1. ordered Mg₀.₇₅Cd₀.₂₅Te [P4̄m2, No. 115]: PBEsol+SOC volume 34 Å³ per atom
2. titanium nitride (TiN) [P6₃/mmc, No. 194], wurtzite input cell: RPA@r2SCAN formation energy -1.6 eV per atom; vs measured: TiN (Fm-3m): formation enthalpy = -334 kJ/mol